SrSnTeO6 [P312], at 300 K by DFT-r2SCAN -> cubic-to-harmonic force ratio in percent at classical thermal displacements 13, percent of heat-carrying phonon scattering due to four-phonon processes 5, percentage contribution of tunneling to thermal conductivity 2
ZnIn2Se4 [P-42m, #111], calculated at 600 K by r2SCAN+rVV10 -> cubic-to-harmonic force ratio in percent at classical thermal displacements 28, percent of heat-carrying phonon scattering due to four-phonon processes 20, percentage contribution of tunneling to thermal conductivity 4
BiNi2InO6 [R3, #146], calculated at 600 K by r2SCAN+U -> cubic-to-harmonic force ratio in percent at classical thermal displacements 22, percent of heat-carrying phonon scattering due to four-phonon processes 6, percentage contribution of tunneling to thermal conductivity 7
Ir3Si [I4/mcm, #140], calculated at 600 K by DFT-r2SCAN -> cubic-to-harmonic force ratio in percent at classical thermal displacements 19, percent of heat-carrying phonon scattering due to four-phonon processes 27, percentage contribution of tunneling to thermal conductivity 11
MnAlCr2Se6 [R3, #146], calculated at 300 K by DFT-r2SCAN -> cubic-to-harmonic force ratio in percent at classical thermal displacements 19, percent of heat-carrying phonon scattering due to four-phonon processes 4, percentage contribution of tunneling to thermal conductivity 4
LaAlO3 [Imma, #74], calculated at 600 K by DFT-r2SCAN -> cubic-to-harmonic force ratio in percent at classical thermal displacements 16, percent of heat-carrying phonon scattering due to four-phonon processes 15, percentage contribution of tunneling to thermal conductivity 18
Li3As [P63/mmc, #194], calculated at 300 K by DFT-r2SCAN -> cubic-to-harmonic force ratio in percent at classical thermal displacements 21, percent of heat-carrying phonon scattering due to four-phonon processes 11, percentage contribution of tunneling to thermal conductivity 11
CaLa2Se4 [I-42d, #122], calculated at 600 K by r2SCAN+rVV10 -> cubic-to-harmonic force ratio in percent at classical thermal displacements 23, percent of heat-carrying phonon scattering due to four-phonon processes 15, percentage contribution of tunneling to thermal conductivity 32
MnSiN2 [Pna21, #33], calculated at 300 K by DFT-r2SCAN -> cubic-to-harmonic force ratio in percent at classical thermal displacements 13, percent of heat-carrying phonon scattering due to four-phonon processes 5, percentage contribution of tunneling to thermal conductivity 0.00
Gd3BiO7 [Cmcm], at 300 K by DFT-r2SCAN -> cubic-to-harmonic force ratio in percent at classical thermal displacements 15, percent of heat-carrying phonon scattering due to four-phonon processes 17, percentage contribution of tunneling to thermal conductivity 23
HgB4O7 [Pmn21, #31], calculated at 300 K by DFT-r2SCAN -> cubic-to-harmonic force ratio in percent at classical thermal displacements 10, percent of heat-carrying phonon scattering due to four-phonon processes 10, percentage contribution of tunneling to thermal conductivity 6
Ca2Zr7O16 [R-3, #148], calculated at 600 K by DFT-r2SCAN -> cubic-to-harmonic force ratio in percent at classical thermal displacements 18, percent of heat-carrying phonon scattering due to four-phonon processes 11, percentage contribution of tunneling to thermal conductivity 37
ScSeS [P-1, #2], calculated at 600 K by DFT-r2SCAN -> cubic-to-harmonic force ratio in percent at classical thermal displacements 26, percent of heat-carrying phonon scattering due to four-phonon processes 14, percentage contribution of tunneling to thermal conductivity 17
AgInSnTe4 [I-4, #82], calculated at 300 K by r2SCAN+rVV10 -> cubic-to-harmonic force ratio in percent at classical thermal displacements 21, percent of heat-carrying phonon scattering due to four-phonon processes 17, percentage contribution of tunneling to thermal conductivity 2
Sr2InRuO6 [P21/c], at 300 K by DFT-r2SCAN -> cubic-to-harmonic force ratio in percent at classical thermal displacements 16, percent of heat-carrying phonon scattering due to four-phonon processes 9, percentage contribution of tunneling to thermal conductivity 13
MgMnGa4Se8 [C2, #5], calculated at 600 K by r2SCAN+rVV10 -> cubic-to-harmonic force ratio in percent at classical thermal displacements 26, percent of heat-carrying phonon scattering due to four-phonon processes 15, percentage contribution of tunneling to thermal conductivity 5